Relaxed structures from a DFT study of interstitial Si at the perfect screw dislocation in Si (Fd-3m)

They can include metastable forms and reference structures, such as a clean host or a free molecule. Learned potentials proposed many of the starting structures, and made any amorphous part.

The defect in the dipole's cell (Si577), relaxed in r2SCAN:
577
Lattice="20.3435 -18.8596 1.9249 19.8426 18.8596 -1.9245 0 0 15.3992" pbc="T T T"
Si 28.882 9.828 -0.943
Si 13.282 8.964 -0.694
Si 26.652 9.075 -0.712
Si 13.277 6.609 -0.625
Si 15.503 9.765 -0.556
Si 24.409 13.012 -0.568
Si 17.76 5.873 -0.456
Si 24.435 5.924 -0.506
Si 19.97 9.038 -0.489
Si 22.191 9.845 -0.524
Si 15.505 12.12 -0.535
Si 22.187 12.203 -0.483
Si 17.722 12.928 -0.454
Si 24.449 3.568 -0.363
Si 19.977 6.682 -0.439
Si 22.236 2.764 -0.275
Si 17.786 3.52 -0.311
Si 17.706 15.282 -0.334
Si 19.915 16.102 -0.304
Si 19.86 18.454 -0.065
Si 15.733 0.362 -0.024
Si 39.078 0.379 -0.019
Si 13.569 -0.454 0.051
Si 5.599 0.445 0.075
Si 32.703 2.441 0.173
Si 28.824 0.532 0.348
Si 34.745 3.495 0.278
Si 24.647 -3.505 0.4
Si 13.503 -2.812 0.362
Si 5.49 2.789 0.351
Si 26.869 -2.701 0.538
Si 11.318 -3.701 0.646
Si 7.72 3.511 0.604
Si 11.304 -6.019 0.724
Si 7.711 5.885 0.7
Si 29.141 -6.67 0.835
Si 29.994 6.698 0.866
Si 30.008 9.052 0.934
Si 9.925 6.654 1.048
Si 9.924 9.018 0.967
Si 9.05 -6.675 1.051
Si 31.356 -5.902 1.172
Si 27.75 6.01 1.217
Si 12.159 9.761 1.186
Si 31.349 -3.526 1.261
Si 27.741 3.691 1.332
Si 14.408 5.843 1.346
Si 25.54 9.854 1.257
Si 25.542 12.218 1.308
Si 6.763 -2.66 1.378
Si 12.203 2.677 1.351
Si 16.63 6.641 1.443
Si 23.317 6.707 1.425
Si 16.625 8.997 1.387
Si 23.314 9.064 1.385
Si 18.845 9.803 1.434
Si 14.382 12.903 1.377
Si 4.545 -3.484 1.498
Si 33.606 -2.869 1.47
Si 14.423 3.485 1.496
Si 21.099 5.901 1.494
Si 18.839 12.159 1.468
Si 21.056 12.966 1.464
Si 10.286 -0.549 1.602
Si 18.91 2.731 1.646
Si 25.557 2.788 1.572
Si 21.118 3.545 1.632
Si 21.031 15.32 1.594
Si 33.536 -0.547 1.7
Si 23.343 -0.381 1.931
Si 35.725 0.334 1.866
Si 2.204 0.416 1.895
Si 12.405 0.353 1.885
Si 18.986 0.381 1.912
Si 25.514 0.426 1.865
Si 16.78 -0.434 1.959
Si 6.679 -0.336 2.022
Si 31.424 1.947 2.01
Si 19.173 -16.129 2.158
Si 21.38 -15.308 2.19
Si 21.281 -3.54 2.212
Si 16.831 -2.786 2.189
Si 35.678 2.683 2.234
Si 21.352 -12.953 2.326
Si 19.091 -6.699 2.339
Si 21.309 -5.893 2.35
Si 14.618 -3.59 2.292
Si 23.491 -2.724 2.261
Si 4.367 3.577 2.278
Si 16.898 -12.216 2.368
Si 23.568 -12.148 2.403
Si 16.882 -9.858 2.423
Si 23.566 -9.791 2.438
Si 19.102 -9.054 2.379
Si 14.63 -5.944 2.422
Si 14.677 -13.019 2.451
Si 25.787 -6.629 2.514
Si 10.154 -2.772 2.514
Si 12.408 -9.088 2.628
Si 25.784 -8.983 2.576
Si 12.415 -6.739 2.635
Si 28.024 -3.495 2.581
Si 28.021 -5.862 2.699
Si 8.816 2.869 2.651
Si 31.116 6.072 2.788
Si 8.713 0.564 2.928
Si 28.799 0.618 2.863
Si 28.881 9.844 2.924
Si 7.93 -5.86 3.043
Si 11.059 5.85 3.041
Si 32.506 -6.747 3.096
Si 30.778 3.832 3.092
Si 7.945 -3.492 3.155
Si 30.229 -2.769 3.209
Si 11.062 3.483 3.183
Si 13.283 6.634 3.23
Si 26.642 6.73 3.194
Si 13.276 8.996 3.16
Si 26.651 9.085 3.168
Si 28.676 2.917 3.324
Si 15.504 9.776 3.294
Si 22.19 9.837 3.322
Si 15.498 12.132 3.314
Si 24.408 13 3.27
Si 34.719 -3.603 3.412
Si 17.756 5.862 3.39
Si 24.425 5.931 3.354
Si 19.973 6.673 3.407
Si 19.97 9.03 3.357
Si 22.188 12.194 3.362
Si 17.717 12.938 3.397
Si 36.929 -2.791 3.527
Si 3.397 -2.718 3.478
Si 15.562 2.695 3.478
Si 17.777 3.507 3.533
Si 24.433 3.576 3.491
Si 17.697 15.294 3.519
Si 32.404 0.363 3.646
Si 22.227 2.765 3.582
Si 19.909 16.105 3.551
Si 3.246 -0.378 3.811
Si 36.891 -0.437 3.751
Si 26.761 -0.322 3.762
Si 15.605 0.353 3.834
Si 22.289 0.414 3.843
Si 39.095 0.381 3.815
Si 19.84 18.455 3.811
Si 13.38 -0.461 3.933
Si 20.1 -0.406 3.865
Si 5.41 0.439 3.893
Si 22.504 -16.094 4.09
Si 18.048 -15.356 4.128
Si 17.951 -3.57 4.129
Si 20.162 -2.757 4.108
Si 24.634 -3.488 4.249
Si 13.489 -2.804 4.211
Si 30.331 -0.565 4.157
Si 5.478 2.797 4.202
Si 34.499 3.501 4.204
Si 18.012 -12.997 4.272
Si 24.69 -12.929 4.331
Si 20.23 -12.184 4.261
Si 20.221 -9.825 4.307
Si 22.443 -9.019 4.349
Si 15.755 -6.723 4.334
Si 22.436 -6.66 4.3
Si 17.974 -5.924 4.258
Si 13.556 -12.231 4.439
Si 15.759 -9.078 4.364
Si 24.658 -5.85 4.396
Si 26.85 -2.656 4.367
Si 26.912 -12.148 4.503
Si 13.539 -9.877 4.505
Si 26.911 -9.793 4.517
Si 11.257 -3.524 4.461
Si 32.266 2.743 4.499
Si 7.662 3.687 4.49
Si 11.263 -5.899 4.561
Si 7.671 6.006 4.565
Si 29.146 -6.679 4.687
Si 29.14 -9.039 4.762
Si 29.968 6.756 4.78
Si 9.93 9.028 4.817
Si 29.991 9.094 4.825
Si 9.044 -6.656 4.912
Si 9.923 6.669 4.892
Si 31.399 -6.011 5.004
Si 31.408 -3.688 5.069
Si 27.761 5.923 5.094
Si 12.159 9.78 5.059
Si 25.522 9.881 5.111
Si 6.775 -2.693 5.198
Si 12.216 2.647 5.228
Si 14.409 5.829 5.193
Si 16.629 8.989 5.228
Si 23.307 9.068 5.238
Si 25.527 12.233 5.164
Si 14.374 12.934 5.218
Si 4.554 -3.503 5.333
Si 33.583 -2.764 5.305
Si 14.434 3.467 5.349
Si 27.63 3.554 5.3
Si 21.089 5.904 5.346
Si 16.632 6.632 5.29
Si 23.305 6.711 5.281
Si 18.849 9.8 5.28
Si 18.846 12.158 5.309
Si 21.066 12.968 5.308
Si 8.696 0.533 5.447
Si 21.047 15.324 5.435
Si 18.9 2.732 5.495
Si 25.456 2.782 5.474
Si 21.107 3.55 5.485
Si 33.637 -0.373 5.557
Si 6.577 -0.369 5.725
Si 18.967 0.381 5.738
Si 25.653 0.438 5.696
Si 35.822 0.373 5.715
Si 16.777 -0.436 5.762
Si 23.439 -0.38 5.783
Si 2.203 0.414 5.795
Si 12.303 0.323 5.88
Si 19.181 -16.129 6.012
Si 21.389 -15.314 6.038
Si 16.824 -2.786 6.03
Si 14.614 -3.593 6.138
Si 21.283 -3.535 6.068
Si 23.497 -2.722 6.121
Si 35.663 2.711 6.064
Si 4.365 3.575 6.133
Si 21.357 -12.959 6.175
Si 16.885 -12.213 6.218
Si 19.098 -9.053 6.231
Si 19.09 -6.697 6.193
Si 21.309 -5.891 6.202
Si 14.66 -13.009 6.327
Si 23.575 -12.154 6.253
Si 16.876 -9.855 6.275
Si 23.566 -9.798 6.287
Si 14.631 -5.947 6.264
Si 25.793 -9.014 6.419
Si 12.406 -6.724 6.439
Si 25.785 -6.652 6.357
Si 28.007 -3.497 6.404
Si 8.829 2.755 6.355
Si 12.4 -9.08 6.457
Si 28.01 -5.865 6.542
Si 10.164 -2.882 6.508
Si 31.065 3.498 6.514
Si 31.117 5.872 6.588
Si 30.354 -0.576 6.659
Si 10.268 -0.576 6.782
Si 28.868 9.859 6.797
Si 7.913 -5.855 6.907
Si 30.259 -2.884 6.923
Si 11.043 5.846 6.883
Si 32.501 -6.724 6.988
Si 7.915 -3.491 7.036
Si 11.033 3.478 7.003
Si 26.626 6.751 7.014
Si 13.283 8.964 7
Si 26.638 9.097 7.003
Si 28.863 2.764 7.145
Si 13.279 6.609 7.071
Si 15.505 9.766 7.127
Si 15.507 12.123 7.137
Si 24.41 13.012 7.135
Si 34.695 -3.559 7.242
Si 17.762 5.871 7.244
Si 24.416 5.935 7.205
Si 19.971 9.037 7.211
Si 22.192 9.845 7.178
Si 22.188 12.203 7.217
Si 17.724 12.93 7.236
Si 3.421 -2.721 7.317
Si 15.579 2.704 7.339
Si 19.978 6.681 7.264
Si 36.915 -2.778 7.381
Si 22.191 2.763 7.447
Si 17.789 3.518 7.392
Si 24.381 3.581 7.381
Si 17.708 15.285 7.351
Si 19.92 16.101 7.386
Si 32.401 0.349 7.487
Si 36.864 -0.428 7.637
Si 19.866 18.453 7.618
Si 3.384 -0.378 7.665
Si 20.069 -0.408 7.699
Si 26.651 -0.374 7.729
Si 15.736 0.362 7.677
Si 22.27 0.41 7.658
Si 39.059 0.386 7.68
Si 13.571 -0.453 7.752
Si 5.606 0.442 7.772
Si 22.498 -16.092 7.951
Si 18.037 -15.336 7.958
Si 17.938 -3.569 7.977
Si 20.149 -2.758 7.956
Si 28.771 0.529 8.004
Si 5.5 2.786 8.046
Si 18.015 -12.984 8.116
Si 20.233 -12.179 8.106
Si 22.435 -6.665 8.149
Si 17.962 -5.925 8.108
Si 24.64 -3.508 8.1
Si 13.504 -2.811 8.063
Si 34.516 3.472 8.062
Si 24.692 -12.93 8.19
Si 20.222 -9.824 8.153
Si 15.748 -9.085 8.216
Si 22.443 -9.02 8.196
Si 15.743 -6.727 8.186
Si 24.658 -5.865 8.242
Si 26.861 -2.7 8.241
Si 32.296 2.648 8.237
Si 13.514 -12.23 8.294
Si 11.319 -3.697 8.349
Si 7.727 3.51 8.3
Si 26.906 -12.129 8.401
Si 13.518 -9.865 8.355
Si 26.908 -9.778 8.393
Si 11.303 -6.015 8.428
Si 7.713 5.884 8.398
Si 29.143 -6.671 8.533
Si 29.144 -9.035 8.613
Si 30.004 6.678 8.589
Si 30.015 9.038 8.649
Si 9.926 6.651 8.746
Si 9.925 9.014 8.665
Si 9.045 -6.653 8.772
Si 31.36 -5.908 8.871
Si 27.753 6.01 8.911
Si 12.161 9.755 8.883
Si 31.353 -3.536 8.961
Si 27.735 3.691 9.025
Si 14.407 5.844 9.045
Si 25.535 9.861 8.973
Si 25.539 12.224 9.017
Si 6.765 -2.663 9.08
Si 12.204 2.678 9.05
Si 16.63 6.643 9.138
Si 23.313 6.713 9.14
Si 16.624 8.998 9.076
Si 23.309 9.07 9.094
Si 18.843 9.805 9.131
Si 14.392 12.878 9.051
Si 4.547 -3.485 9.198
Si 33.585 -2.804 9.184
Si 14.423 3.486 9.196
Si 21.096 5.903 9.202
Si 18.838 12.16 9.162
Si 21.055 12.967 9.161
Si 10.287 -0.548 9.303
Si 25.55 2.793 9.277
Si 21.031 15.321 9.289
Si 33.476 -0.457 9.437
Si 18.9 2.732 9.36
Si 21.104 3.547 9.357
Si 23.329 -0.385 9.636
Si 2.21 0.416 9.584
Si 12.406 0.354 9.585
Si 18.982 0.382 9.619
Si 25.493 0.432 9.568
Si 35.704 0.355 9.572
Si 16.777 -0.435 9.663
Si 6.681 -0.337 9.722
Si 19.157 -16.122 9.853
Si 21.371 -15.306 9.884
Si 21.276 -3.543 9.914
Si 16.829 -2.788 9.891
Si 35.659 2.699 9.93
Si 21.349 -12.951 10.024
Si 19.086 -6.703 10.039
Si 21.305 -5.897 10.05
Si 14.617 -3.591 9.994
Si 23.487 -2.727 9.962
Si 4.376 3.577 9.967
Si 16.88 -12.222 10.066
Si 23.567 -12.148 10.102
Si 16.873 -9.864 10.123
Si 23.565 -9.791 10.137
Si 19.095 -9.059 10.079
Si 14.629 -5.946 10.123
Si 14.654 -13.026 10.163
Si 25.788 -6.63 10.212
Si 10.154 -2.769 10.216
Si 12.409 -9.091 10.332
Si 25.785 -8.985 10.275
Si 12.414 -6.743 10.337
Si 28.036 -3.499 10.28
Si 31.155 3.475 10.287
Si 28.025 -5.867 10.398
Si 8.816 2.869 10.35
Si 31.152 5.842 10.43
Si 28.799 0.559 10.523
Si 8.713 0.564 10.629
Si 28.891 9.825 10.632
Si 11.058 5.849 10.741
Si 32.509 -6.757 10.792
Si 7.928 -5.851 10.76
Si 28.912 2.86 10.848
Si 7.944 -3.485 10.865
Si 30.248 -2.782 10.905
Si 11.061 3.483 10.883
Si 13.282 6.633 10.929
Si 26.661 6.716 10.9
Si 13.276 8.994 10.86
Si 26.659 9.074 10.871
Si 15.506 9.767 10.987
Si 22.184 9.841 11.027
Si 15.504 12.118 11.001
Si 24.402 13.005 10.975
Si 34.742 -3.638 11.069
Si 17.751 5.868 11.092
Si 24.438 5.93 11.058
Si 19.969 6.678 11.111
Si 19.964 9.034 11.059
Si 22.182 12.198 11.065
Si 17.718 12.933 11.093
Si 36.941 -2.799 11.215
Si 3.396 -2.717 11.176
Si 15.556 2.696 11.182
Si 17.768 3.511 11.241
Si 24.462 3.575 11.207
Si 17.701 15.289 11.214
Si 19.911 16.103 11.247
Si 22.248 2.765 11.293
Si 36.911 -0.444 11.427
Si 26.767 -0.342 11.434
Si 3.247 -0.377 11.505
Si 32.504 0.332 11.5
Si 15.602 0.354 11.536
Si 39.112 0.378 11.496
Si 19.846 18.453 11.503
Si 13.378 -0.461 11.634
Si 20.101 -0.405 11.571
Si 5.41 0.439 11.59
Si 22.292 0.413 11.552
Si 22.517 -16.093 11.772
Si 18.037 -15.348 11.814
Si 17.95 -3.572 11.83
Si 20.161 -2.757 11.81
Si 30.383 -0.565 11.822
Si 24.636 -3.489 11.947
Si 13.489 -2.806 11.912
Si 5.476 2.797 11.899
Si 34.531 3.477 11.926
Si 18.009 -12.991 11.967
Si 24.692 -12.93 12.027
Si 20.229 -12.181 11.959
Si 20.221 -9.824 12.005
Si 22.443 -9.018 12.047
Si 15.754 -6.729 12.035
Si 22.438 -6.66 11.999
Si 17.972 -5.927 11.958
Si 13.537 -12.246 12.14
Si 15.756 -9.086 12.066
Si 24.66 -5.851 12.094
Si 26.857 -2.67 12.064
Si 32.31 2.654 12.102
Si 26.913 -12.15 12.201
Si 13.537 -9.892 12.208
Si 26.911 -9.796 12.215
Si 11.257 -3.527 12.162
Si 7.66 3.686 12.189
Si 11.264 -5.902 12.262
Si 7.67 6.004 12.265
Si 29.145 -6.691 12.386
Si 30.032 6.632 12.44
Si 29.139 -9.047 12.461
Si 9.927 9.024 12.519
Si 30.023 9.004 12.494
Si 9.049 -6.668 12.619
Si 9.921 6.666 12.593
Si 31.398 -6.032 12.703
Si 31.413 -3.716 12.767
Si 27.811 5.877 12.777
Si 12.156 9.773 12.762
Si 25.525 9.875 12.809
Si 6.769 -2.687 12.902
Si 12.21 2.648 12.929
Si 27.844 3.502 12.918
Si 14.405 5.83 12.894
Si 16.624 8.995 12.933
Si 23.308 9.067 12.937
Si 25.527 12.229 12.863
Si 14.391 12.88 12.924
Si 4.549 -3.498 13.037
Si 33.634 -2.907 12.991
Si 21.093 5.905 13.045
Si 16.627 6.638 12.993
Si 23.311 6.709 12.98
Si 18.845 9.803 12.982
Si 18.841 12.16 13.013
Si 21.06 12.972 13.011
Si 8.692 0.533 13.149
Si 25.601 2.782 13.133
Si 14.427 3.468 13.051
Si 21.041 15.328 13.139
Si 33.755 -0.583 13.225
Si 18.903 2.734 13.195
Si 21.114 3.55 13.185
Si 6.572 -0.365 13.428
Si 35.876 0.337 13.405
Si 18.966 0.382 13.44
Si 25.7 0.436 13.39
Si 16.777 -0.437 13.463
Si 23.469 -0.374 13.479
Si 2.206 0.414 13.49
Si 12.299 0.323 13.579
Si 19.219 -16.13 13.671
Si 21.414 -15.312 13.716
Si 16.823 -2.787 13.73
Si 35.796 2.69 13.706
Si 14.614 -3.597 13.838
Si 21.29 -3.532 13.767
Si 23.506 -2.718 13.82
Si 4.364 3.575 13.831
Si 21.362 -12.957 13.869
Si 16.886 -12.216 13.919
Si 19.1 -9.052 13.931
Si 19.093 -6.696 13.892
Si 21.313 -5.888 13.901
Si 14.666 -13.025 14.021
Si 23.578 -12.152 13.95
Si 16.878 -9.858 13.975
Si 23.568 -9.796 13.985
Si 14.63 -5.951 13.964
Si 25.795 -9.014 14.118
Si 12.407 -6.733 14.138
Si 25.788 -6.651 14.056
Si 28.017 -3.5 14.101
Si 8.822 2.756 14.057
Si 12.406 -9.091 14.153
Si 28.014 -5.867 14.239
Si 10.162 -2.882 14.207
Si 31.174 3.443 14.185
Si 30.385 -0.569 14.344
Si 31.16 5.824 14.311
Si 10.266 -0.577 14.482
Si 7.912 -5.855 14.602
Si 30.269 -2.878 14.609
Si 11.04 5.845 14.584
Si 32.501 -6.733 14.693
Si 7.913 -3.491 14.734
Si 11.028 3.478 14.705
Si 26.651 6.724 14.693
Si 34.728 -3.638 14.947
Si 28.959 2.758 14.889
Si 3.415 -2.718 15.021
Si 15.577 2.704 15.037
Si 36.927 -2.799 15.084
Si 32.546 0.16 15.065
Si 36.894 -0.448 15.338
Si 3.377 -0.374 15.369
Si 20.081 -0.406 15.393
Si 26.697 -0.373 15.429
Si 22.289 0.411 15.35
Si 22.498 -16.092 15.646
Si 18.129 -15.339 15.623
Si 17.943 -3.566 15.675
Si 20.154 -2.756 15.654
Si 18.028 -12.987 15.81
Si 20.242 -12.176 15.804
Si 22.439 -6.662 15.848
Si 17.966 -5.922 15.807
Si 24.692 -12.929 15.889
Si 20.228 -9.822 15.852
Si 15.754 -9.083 15.917
Si 22.447 -9.018 15.895
Si 15.746 -6.726 15.885
Si 24.661 -5.862 15.941
Si 13.532 -12.229 15.987
Si 26.906 -12.128 16.101
Si 13.525 -9.865 16.056
Si 26.907 -9.778 16.094
Si 29.142 -9.034 16.314
